crystal, space group, system, functional, remark, E_f [eV]
Hg2SO4 (mercurous sulfate), P2/c, "neutral vacant mercury site, 28-atom supercell, referenced to the pure elements", DFT-LDA, -, 2.09
Al4AgAu3La2, P-4m2, "neutral silver-on-gold antisite defect (5-fold site), 30-atom supercell, referenced to the pure elements", HSE06 hybrid DFT, doubtful: it includes the strain energy of another functional's geometry, 1.26
ScY3Mg2, P4/mmm, "neutral yttrium-on-scandium antisite defect, 54-atom supercell, referenced to the pure elements", DFT (PBEsol), -, -0.03
Nb3Te5, P1, "neutral vacant tellurium site (site 7 of 10), 32-atom host supercell, Te-rich regime", r2SCAN-L, doubtful: it includes the strain energy of another functional's geometry, 2.81
PtIrGe2, P2_1/m, "neutral vacant germanium site (6-fold site), 32-atom supercell, referenced to the pure elements", PET-OMAD-S (machine-learned potential), -, 2.62
Sn2Ba2Sb3, P-1, "neutral tin-on-antimony antisite defect (site 2 of 3), 28-atom supercell, referenced to the pure elements", optB88-vdW, doubtful: it includes the strain energy of another functional's geometry, 0.16
ZnAg2BaF8, P-1, "neutral vacant silver site, 36-atom supercell, referenced to the pure elements", r2SCAN meta-GGA, -, 2.05
In4Ga2AlP7, Cm, "neutral Ga vacancy (site 1 of 2), 42-atom cell, from the pure elements", r2SCAN meta-GGA, -, 4.99
Bi2AuY, P4/mmm, "neutral vacant bismuth site, 32-atom supercell, referenced to the pure elements", vdW-DF-cx, doubtful: it includes the strain energy of another functional's geometry, 1.01
PtSnTiS6, Cm, "neutral vacant sulfur site (next to 2 Pt and 1 Ti), 27-atom supercell, referenced to the pure elements", MACE-MPA-0 (machine-learned potential), doubtful: it includes the strain energy of another functional's geometry, 1.35
Mo3TaGe4Si4, Pm, "neutral vacant silicon site (next to 3 Ge, 3 Mo, 2 Si and 2 Ta), 24-atom supercell, referenced to the pure elements", HSE06 hybrid DFT, doubtful: it includes the strain energy of another functional's geometry, 4.37
Pd2SrSiAs, I4mm, "neutral vacant arsenic site, 25-atom supercell, referenced to the pure elements", DFT (PBEsol), -, 2.29